Calculated properties

## BInNP in R3m
PET-OMAD-S (machine-learned potential) results
modulus of rigidity (Hill average): 64.51 GPa
Hill-averaged Young's modulus: 166.2 GPa
elastic modulus C11: 231.8 GPa
elastic modulus C12: 71.59 GPa
elastic modulus C13: 69.52 GPa
elastic modulus C33: 298.9 GPa

## LiOSY in P4/nmm
GGA-PBEsol results
modulus of rigidity (Hill average): 40.28 GPa
Hill-averaged Young's modulus: 102.8 GPa
elastic modulus C11: 178.7 GPa
elastic modulus C12: 37.84 GPa
elastic modulus C13: 39.35 GPa